With GGA-PBEsol, we obtain for orthorhombic Ag2 Ge1 Mg1 S4 [Fmm2, orthorhombic] a ΔE vs. I-4 order of 14.78 meV per atom.
With PET-MAD-S 1.6 (machine-learned potential), we obtain for orthorhombic Ag2 Al1 Ga1 S4 [Fmm2, orthorhombic] a ΔE vs. I-4 order of 28.14 meV per atom.
Calculations on orthorhombic Ag2 Ge1 Pb1 S4 [Ama2, orthorhombic] with PET-MAD-S 1.6 (machine-learned potential) yield a ΔE vs. I-4 order of 60.38 meV per atom.
Calculations on tetragonal Al1 Ga1 In2 N4 [I-42m, tetragonal] with PW91 (remark: doubtful: it includes the strain energy of another functional's geometry) yield a ΔE vs. I-4 order of 27.85 meV per atom.